Simulation summary

With r2SCAN+rVV10, we obtain for Sc substituting for Hf in HfZrO4 (I41md) (1 in 4) (remark: doubtful: the cells may differ in a second way, such as a distortion that only some of them made, so their differences needn't come from the stated change) a max. atomic spin moment m_s of 0.530 μ_B. With r2SCAN+D3(BJ)-ATM, we obtain for monoclinic MoTi3S4Se2Te2 (Cm) a max. atomic spin moment m_s of 0.976 μ_B. Calculations on monoclinic CaCr2Se4 (calcium chromium selenide) (P2/m) with r2SCAN+rVV10 yield a max. atomic spin moment m_s of 3.089 μ_B. With HSE, we obtain for the (010) surface of Na2Li2NpO5 (Cm) (6.7 Å film) a max. atomic spin moment m_s of 1.021 μ_B. Calculations on the (100) surface of CaCo2B2N (I4/mmm) (5.1 Å film) with HSE12s yield a max. atomic spin moment m_s of 1.959 μ_B. Calculations on the tetragonal Co2Sr3O4Cl2 (101) surface (I4/mmm) (7.6 Å slab) with HSE (remark: doubtful: the run may have ended in a false, metastable or unconverged electronic or spin state) yield a max. atomic spin moment m_s of 2.554 μ_B. Calculations on W substituting for Ni in NiAl2O4 (I41/amd) (1 in 4) with GGA-PBEsol yield a max. atomic spin moment m_s of 1.247 μ_B. With GGA-PBEsol, we obtain for the (11-20) face of trigonal KCrOsO6 (potassium chromium osmium oxide) (P312) (7.6 Å slab) (remark: not the ground state) a max. atomic spin moment m_s of 1.121 μ_B. With SOGGA, we obtain for monoclinic V2MgO2F6 (C2) a max. atomic spin moment m_s of 1.042 μ_B. Calculations on the (0001) face of rhombohedral MgCoO3 (magnesium cobalt oxide) (R-3) (13.5 Å slab) with optPBE-vdW yield a max. atomic spin moment m_s of 0.731 μ_B. With r²SCAN, we obtain for the rhombohedral ZnGdPO (11-20) surface (R-3m) (9.7 Å slab) a max. atomic spin moment m_s of 6.916 μ_B. Calculations on the (11-20) face of trigonal TlCdCrCl6 (thallium cadmium chromium chloride) (P312) (13.0 Å slab) with EV93 yield a max. atomic spin moment m_s of 2.898 μ_B. Calculations on the (110) face of cubic Fr3FeF6 (francium iron fluoride) (Fm-3m) (10.1 Å slab) with GGA-PBEsol yield a max. atomic spin moment m_s of 4.036 μ_B. Calculations on VInF3 (C2/m) with HSEsol yield a max. atomic spin moment m_s of 1.980 μ_B. Calculations on a (001)-oriented film of Fe-Pt compound Fe2Pt (about 11 Å thick, with copper in place of the outermost iron) with LDA yield a max. atomic spin moment m_s of 2.805 μ_B. With GGA-PBEsol, we obtain for MoGeO4 (I41md) (remark: doubtful: differences from other cells or methods may come from unequal k-meshes, smearings or other settings) a max. atomic spin moment m_s of 0.955 μ_B. With r²SCAN, we obtain for the clinopyroxene CoGeO3 (001) surface (4.9 Å slab) a max. atomic spin moment m_s of 2.548 μ_B. Calculations on a substitutional Ru impurity at the Si site in akimotoite (MgSiO3) (R-3) (1 in every 14 substituted) with r²SCAN (remark: doubtful) yield a max. atomic spin moment m_s of 1.287 μ_B. Calculations on trigonal Ba3Fe2SnO9 (barium iron tin oxide) (P-3m1) with rSCAN yield a max. atomic spin moment m_s of 3.459 μ_B. With r²SCAN, we obtain for orthorhombic CrAsO4 (Pnma) a max. atomic spin moment m_s of 2.542 μ_B. With r²SCAN, we obtain for perovskite TiYO3 (Pnma) (remark: doubtful: differences from other cells or methods may come from unequal k-meshes, smearings or other settings) a max. atomic spin moment m_s of 0.713 μ_B. In the lab, it shows an ordered moment of 0.77 μB (powder, for Ti, low temperature, neutron diffraction). With HISS, we obtain for Mo substituting for Ge in clinopyroxene MgGeO3 (C2/c) (1 in 8) (remark: doubtful: the result may have an error that comes from the set-up or the analysis) a max. atomic spin moment m_s of 1.071 μ_B. With r²SCAN, we obtain for Cs2MoF6 (P-3m1) a max. atomic spin moment m_s of 1.270 μ_B. Calculations on the (11-20) face of trigonal YIr2O6 (yttrium iridium oxide) (P-31m) (7.8 Å slab) with HSE (remark: not the ground state; doubtful: the cells may differ in a second way, such as a distortion that only some of them made, so their differences needn't come from the stated change) yield a max. atomic spin moment m_s of 0.371 μ_B. Calculations on a substitutional I impurity at the S site (site 2 of 3) in orthorhombic K3HWOS4 (Pmn21) (1 in every 16 substituted) with r²SCAN (remark: doubtful: two programs disagree under PBEsol) yield a max. atomic spin moment m_s of 0.288 μ_B. With r²SCAN, we obtain for monoclinic MnPtSe4 (manganese platinum selenide) (C2/m) (remark: not the ground state) a max. atomic spin moment m_s of 3.458 μ_B. With r²SCAN, we obtain for monoclinic Li-Ce-Bi compound Li3CeBi2 (C2/m) a max. atomic spin moment m_s of 1.014 μ_B. With r²SCAN, we obtain for a substitutional H impurity at the O site (site 2 of 2) in tetragonal YBiV2O8 (yttrium bismuth vanadium oxide) (I-4m2) (12.5% H-doped) (remark: doubtful: differences from other cells or methods may come from unequal k-meshes, smearings or other settings) a max. atomic spin moment m_s of 0.695 μ_B. With r2SCAN+D3(BJ), we obtain for a substitutional C impurity at the Se site (site 2 of 3) in wurtz-stannite CdCu2SiSe4 (1 in every 16 substituted) a max. atomic spin moment m_s of 0.017 μ_B. Calculations on rhombohedral GdTlSe2 (gadolinium thallium selenide) (R-3m) with OFR2 yield a max. atomic spin moment m_s of 6.644 μ_B. Calculations on the (110) surface of RhCo2Al3 (P4/mmm) (6.1 Å film) with r²SCAN (remark: doubtful) yield a max. atomic spin moment m_s of 1.061 μ_B. With r²SCAN, we obtain for rhombohedral Cd9SnSe8 (cadmium tin selenide) (R3m) (long dopant–dopant distance) a max. atomic spin moment m_s of 0.463 μ_B.